DFT results

WCrNi (space group No. 74), (010) biaxial strain, ε = -2% | PET-MAD-S 1.6 (machine-learned potential) | energy relative to the unstrained structure: 11.15 meV atom⁻¹ | half-trace of the in-plane stress tensor (compression negative): -7.299 GPa
Ba$_{2}$SrFe$_{3}$O$_{9}$ (space group No. 164), +2.25% shear, axes [11$\bar{2}$0] and [1$\bar{1}$00] | SevenNet-0 (machine-learned potential) | energy relative to the unstrained structure: 0.975 meV atom⁻¹ | shear stress component: 1.148 GPa
ScTaS$_{4}$ (space group No. 10), (100) biaxial strain, ε = +1.6% | r2SCAN+D3(BJ) | energy relative to the unstrained structure: 5.560 meV atom⁻¹ | half-trace of the in-plane stress tensor (compression negative): 2.578 GPa
C$_{18}$H$_{12}$Br$_{4}$ (space group No. 2), (001) biaxial strain, ε = +2.4% | PET-OMAD-S+D3(BJ) (machine-learned potential) | energy relative to the unstrained structure: 0.756 meV atom⁻¹ | half-trace of the in-plane stress tensor (compression negative): 0.380 GPa
TiMo$_{3}$ (space group No. 225), +3% (111) biaxial strain, out-of-plane dimension fixed | EAM (force field) | energy relative to the unstrained structure: 40.22 meV atom⁻¹ | half-trace of the in-plane stress tensor (compression negative): 12.42 GPa
ordered Ba$_{2.5}$Sr$_{0.5}$Ti$_{2}$O$_{7}$ (space group No. 38), +0.5% [001] uniaxial strain | CHGNet 0.3.0 (machine-learned potential) | energy relative to the unstrained structure: 0.097 meV atom⁻¹ | longitudinal stress in uniaxial tension (+) or compression (−): 0.480 GPa
Ga$_{4}$NP$_{2}$As (space group No. 8), [001] axis strained by +3%, remaining dimensions unchanged | PET-OMat-S (machine-learned potential) | energy relative to the unstrained structure: 7.886 meV atom⁻¹ | longitudinal stress in uniaxial tension (+) or compression (−): 4.392 GPa
ordered Hg$_{0.75}$Zn$_{0.25}$S$_{0.5}$Te$_{0.5}$ (space group No. 156), (0001) biaxial strain, ε = +2.4% | Stillinger-Weber (force field) | energy relative to the unstrained structure: 8.032 meV atom⁻¹ | half-trace of the in-plane stress tensor (compression negative): 1.946 GPa
orthorhombic potassium aluminate, (001) biaxial strain, ε = +0.8% | DFT-LDA | energy relative to the unstrained structure: 0.583 meV atom⁻¹ | half-trace of the in-plane stress tensor (compression negative): 0.871 GPa
ordered Cd$_{0.8}$Hg$_{0.2}$O (space group No. 12), (001) biaxial strain, ε = +3.6% | DFT (r2SCAN) (remark: doubtful) | energy relative to the unstrained structure: 16.33 meV atom⁻¹
Cr$_{8}$Co (space group No. 139), +1.2% [100] uniaxial strain | DFT (r2SCAN) (remark: doubtful) | energy relative to the unstrained structure: 1.645 meV atom⁻¹ | longitudinal stress in uniaxial tension (+) or compression (−): 3.804 GPa
CaScAl$_{6}$ (space group No. 123), (001) biaxial strain, ε = -3% | PET-OMat-S (machine-learned potential) | energy relative to the unstrained structure: 17.52 meV atom⁻¹ | half-trace of the in-plane stress tensor (compression negative): -5.520 GPa
Pd$_{4}$AuIn (space group No. 12), (001) biaxial strain, ε = +0.8% | PET-OMAD-S (machine-learned potential) | energy relative to the unstrained structure: 1.149 meV atom⁻¹ | half-trace of the in-plane stress tensor (compression negative): 1.456 GPa
Ta$_{2}$Co (space group No. 140), +1.6% [001] uniaxial strain | EAM (force field) | energy relative to the unstrained structure: 1.426 meV atom⁻¹ | longitudinal stress in uniaxial tension (+) or compression (−): 1.815 GPa
Y$_{2}$WMoSi$_{2}$C (space group No. 8), -1% [001] uniaxial strain | PET-OMAD-S (machine-learned potential) | energy relative to the unstrained structure: 0.616 meV atom⁻¹ | longitudinal stress in uniaxial tension (+) or compression (−): -1.161 GPa
Pt3Al (space group Pm-3m), +1.6% biaxial strain in the (110) plane | SevenNet-0 (machine-learned potential) | energy relative to the unstrained structure: 5.838 meV atom⁻¹ | half-trace of the in-plane stress tensor (compression negative): 3.932 GPa
CuMoFe$_{2}$Pt$_{4}$ (space group No. 123), +1.5% (001) biaxial strain, out-of-plane dimension fixed | EAM (force field) | energy relative to the unstrained structure: 8.248 meV atom⁻¹ | half-trace of the in-plane stress tensor (compression negative): 6.300 GPa
VCoGe (space group No. 62), (001) biaxial strain, ε = -2.4% | DFT (PBEsol) | energy relative to the unstrained structure: 15.79 meV atom⁻¹ | half-trace of the in-plane stress tensor (compression negative): -8.524 GPa
MnCo7 (space group Fm-3m), +1% biaxial strain in the (110) plane, other dimensions held | SevenNet-l3i5 (machine-learned potential) | energy relative to the unstrained structure: 2.224 meV atom⁻¹ | half-trace of the in-plane stress tensor (compression negative): 3.258 GPa
ordered PbS$_{0.4}$Se$_{0.2}$Te$_{0.4}$ (space group No. 107), (110) biaxial strain, ε = +3% | MACE-MPA-0 (machine-learned potential) | energy relative to the unstrained structure: 11.57 meV atom⁻¹ | half-trace of the in-plane stress tensor (compression negative): 1.796 GPa
RuZn7 (space group Fm-3m), +2% uniaxial strain along [001] | DFT (r2SCAN) (remark: doubtful) | energy relative to the unstrained structure: 1.971 meV atom⁻¹
Cu4Ag2PdIn3Sn2 (space group Pm), +2% uniaxial strain along [001] | DFT (PBEsol) (remark: doubtful) | energy relative to the unstrained structure: 0.807 meV atom⁻¹
NiAuIn (space group No. 74), [010] axis strained by +1.6%, remaining dimensions unchanged | SevenNet-0 (machine-learned potential) (remark: doubtful: it relaxed to a cell whose proportions differ from the given one's by over 8%) | energy relative to the unstrained structure: 1.534 meV atom⁻¹ | longitudinal stress in uniaxial tension (+) or compression (−): 1.636 GPa
Ni$_{2}$AgCu$_{5}$ (space group No. 25), [100] axis strained by -3%, remaining dimensions unchanged | PET-OMat-S (machine-learned potential) | energy relative to the unstrained structure: 8.463 meV atom⁻¹ | longitudinal stress in uniaxial tension (+) or compression (−): -7.795 GPa